- 8H-SiC: r2SCAN shifted to the HSE06 gap refractive index at 589 nm (across c) 2.56, refractive index at 589 nm (along c) 2.59; vs measured: SiC (4H, P63mc): refractive index 2.6874 (at 671 nm, along c); SiC (carborundum): refractive index 2.65 (single crystal, at 589 nm, in the basal plane)
- trigonal Ac1 Ga1 O6 W1 [P312]: r2SCAN shifted to the HSE06 gap refractive index at 589 nm (across c) 2.10, refractive index at 589 nm (along c) 2.07